DFT results

When Ta2ZnAl (space group I4/mmm) (lattice fixed to that of Ta2AuAl) is calculated with SCAN, the average DOS within approximately ±0.2 eV of the Fermi level is 0.409 states/eV per atom.